Q: What does rev-vdW-DF2 give for an adlayer of cod molecules on the (211) surface of rhodium (1.78 nm² cell, cod: 1,5-cyclooctadiene) (remark: not checked against measurements)?
A: The E$_{ads}$ per adsorbate at 0.6 nm⁻² (average, negative = bound) is -2.71 eV, the E$_{ads}$ per adsorbate at 1.1 nm⁻² (average, negative = bound) is -2.69 eV, the E$_{ads}$ per adsorbate at 1.7 nm⁻² (average, negative = bound) is -2.51 eV, the E$_{ads}$ per adsorbate at 2.2 nm⁻² (average, negative = bound) is -2.40 eV and the E$_{ads}$ per adsorbate at 2.8 nm⁻² (average, negative = bound) is -2.02 eV.

Task: estimate the r²SCAN+rVV10//rev-vdW-DF2 result for PF$_3$-covered Mo(110) (slab cell with a surface area of 1.12 nm²).
Answer: E$_{ads}$ per adsorbate at 6.2 nm⁻² (average, negative = bound) -1.67 eV

Q: What does RPBE//rev-vdW-DF2 give for CH$_3$(ads) on RhAl(110), mixed Al–Rh termination (slab cell with a surface area of 1.01 nm²) (remark: not checked against measurements)?
A: The E$_{ads}$ per adsorbate at 1.0 nm⁻² (average, negative = bound) is -1.36 eV, the E$_{ads}$ per adsorbate at 3.0 nm⁻² (average, negative = bound) is -1.34 eV, the E$_{ads}$ per adsorbate at 4.9 nm⁻² (average, negative = bound) is -1.31 eV, the E$_{ads}$ per adsorbate at 5.9 nm⁻² (average, negative = bound) is -1.30 eV, the E$_{ads}$ per adsorbate at 7.9 nm⁻² (average, negative = bound) is -1.21 eV and the E$_{ads}$ per adsorbate at 8.9 nm⁻² (average, negative = bound) is -1.06 eV.

Task: estimate the r²SCAN+rVV10//rev-vdW-DF2 result for NO(ads) on CoSi(100), mixed Co–Si termination (slab cell with a surface area of 1.17 nm²) (remark: not checked against measurements; lies above a mixture of thinner and denser layers in rev-vdW-DF2; the energy of spin polarization is rev-vdW-DF2's; the slab's lower magnetic state isn't used).
Answer: E$_{ads}$ per adsorbate at 11.1 nm⁻² (average, negative = bound) -1.61 eV

Q: What does RPBE//rev-vdW-DF2 give for an adlayer of cod on Al-terminated θ-CuAl2(001) (1.83 nm² cell, cod: 1,5-cyclooctadiene) (remark: not checked against measurements; the surface itself rearranges; at best metastable in rev-vdW-DF2; a forced packing, past saturation)?
A: The E$_{ads}$ per adsorbate at 4.4 nm⁻² (average, negative = bound) is 2.31 eV.

Task: estimate the rev-vdW-DF2 result for AlCl(ads) on NiAl(110), mixed Al–Ni termination (slab cell with a surface area of 0.94 nm²) (remark: not checked against measurements; a forced packing, past saturation).
Answer: E$_{ads}$ per adsorbate at 12.8 nm⁻² (average, negative = bound) -1.50 eV

Q: What does optB88-vdW//rev-vdW-DF2 give for the Ru(0001) surface with adsorbed 1,3-cyclohexadiene (1.02 nm² cell, chd: 1,3-cyclohexadiene) (remark: not checked against measurements; at best metastable in rev-vdW-DF2)?
A: The E$_{ads}$ per adsorbate at 1.0 nm⁻² (average, negative = bound) is -2.28 eV.

Q: What does rev-vdW-DF2 give for an adlayer of dmbd on Al-terminated RuAl(100) (1.07 nm² cell, dmbd: 2,3-dimethylbutadiene) (remark: not checked against measurements)?
A: The E$_{ads}$ per adsorbate at 0.9 nm⁻² (average, negative = bound) is -2.01 eV, the E$_{ads}$ per adsorbate at 1.9 nm⁻² (average, negative = bound) is -1.80 eV and the E$_{ads}$ per adsorbate at 2.8 nm⁻² (average, negative = bound) is -1.58 eV.

Q: What does rev-vdW-DF2 give for an adlayer of tmeda on Si-terminated CoSi2(111) (1.12 nm² cell, tmeda: tetramethylethylenediamine) (remark: not checked against measurements)?
A: The E$_{ads}$ per adsorbate at 0.9 nm⁻² (average, negative = bound) is -1.64 eV, the E$_{ads}$ per adsorbate at 1.8 nm⁻² (average, negative = bound) is -1.30 eV and the E$_{ads}$ per adsorbate at 2.7 nm⁻² (average, negative = bound) is -1.26 eV.

Task: estimate the r²SCAN+rVV10//rev-vdW-DF2 result for PF$_3$-covered Ir(111) (slab cell with a surface area of 1.03 nm²).
Answer: E$_{ads}$ per adsorbate at 1.0 nm⁻² (average, negative = bound) -2.50 eV, E$_{ads}$ per adsorbate at 1.9 nm⁻² (average, negative = bound) -2.50 eV, E$_{ads}$ per adsorbate at 2.9 nm⁻² (average, negative = bound) -2.51 eV, E$_{ads}$ per adsorbate at 3.9 nm⁻² (average, negative = bound) -2.52 eV, E$_{ads}$ per adsorbate at 4.8 nm⁻² (average, negative = bound) -2.33 eV and E$_{ads}$ per adsorbate at 5.8 nm⁻² (average, negative = bound) -2.16 eV

Task: estimate the RPBE//rev-vdW-DF2 result for NO-covered Ni(111) (slab cell with a surface area of 0.85 nm²) (remark: not checked against measurements; lies above a mixture of thinner and denser layers in rev-vdW-DF2).
Answer: E$_{ads}$ per adsorbate at 10.6 nm⁻² (average, negative = bound) -1.65 eV

Q: What does rev-vdW-DF2 give for NH$_3$(ads) on CoAl(110), mixed Al–Co termination (slab cell with a surface area of 0.91 nm²) (remark: not checked against measurements)?
A: The E$_{ads}$ per adsorbate at 1.1 nm⁻² (average, negative = bound) is -0.95 eV, the E$_{ads}$ per adsorbate at 2.2 nm⁻² (average, negative = bound) is -0.87 eV, the E$_{ads}$ per adsorbate at 3.3 nm⁻² (average, negative = bound) is -0.78 eV, the E$_{ads}$ per adsorbate at 4.4 nm⁻² (average, negative = bound) is -0.73 eV, the E$_{ads}$ per adsorbate at 5.5 nm⁻² (average, negative = bound) is -0.63 eV and the E$_{ads}$ per adsorbate at 6.6 nm⁻² (average, negative = bound) is -0.54 eV.

Q: What does r²SCAN+rVV10//rev-vdW-DF2 give for a layer of NO adsorbed on the scandium/silicon-terminated (010) facet of ScSi (indexed with c < a < b) (slab cell with a surface area of 1.16 nm²) (remark: not checked against measurements; the surface itself rearranges; at best metastable in rev-vdW-DF2; the program warned about an electronic state)?
A: The E$_{ads}$ per adsorbate at 6.9 nm⁻² (average, negative = bound) is -3.52 eV.

Task: estimate the r²SCAN+rVV10//rev-vdW-DF2 result for an adlayer of C6H6 on Si-terminated hexagonal MoSi2(10-11) (1.78 nm² cell) (remark: not checked against measurements).
Answer: E$_{ads}$ per adsorbate at 0.6 nm⁻² (average, negative = bound) -0.52 eV, E$_{ads}$ per adsorbate at 1.1 nm⁻² (average, negative = bound) -0.52 eV, E$_{ads}$ per adsorbate at 1.7 nm⁻² (average, negative = bound) -0.53 eV, E$_{ads}$ per adsorbate at 2.2 nm⁻² (average, negative = bound) -0.54 eV, E$_{ads}$ per adsorbate at 2.8 nm⁻² (average, negative = bound) -0.52 eV and E$_{ads}$ per adsorbate at 3.4 nm⁻² (average, negative = bound) -0.52 eV

Task: estimate the RPBE//rev-vdW-DF2 result for CO adlayer on the Ni-terminated δ-Ni$_2$Si(100) surface (lattice parameters b < a < c) (slab cell with a surface area of 1.05 nm²) (remark: not checked against measurements).
Answer: E$_{ads}$ per adsorbate at 11.5 nm⁻² (average, negative = bound) -0.61 eV

Task: estimate the rev-vdW-DF2 result for AlF(ads) on IrAl(110), mixed Al–Ir termination (slab cell with a surface area of 1.02 nm²) (remark: not checked against measurements; the surface itself rearranges).
Answer: E$_{ads}$ per adsorbate at 13.7 nm⁻² (average, negative = bound) -2.20 eV